crystal  space group  system  method  remark  result
FeSb2Se4  P-1  As(Se) center (site 2 of 4), 1 out of 16  GGA-PBEsol  not the ground state  substitution energy E_sub 0.3 eV
Y2Be2SiO7(100)  P-421m  d_slab = 3.6 Å  HSE  -  theoretical bandgap energy 5.3 eV
Ca3Ag2Zn7  R-3m  -  DFT-LDA  doubtful: it includes the strain energy of another functional's geometry  ΔEf -0.3 eV per atom
TiNiAl2  P4/mmm  (110) surface, 10.0 Å film  HSE  -  theoretical bandgap energy 0.0 eV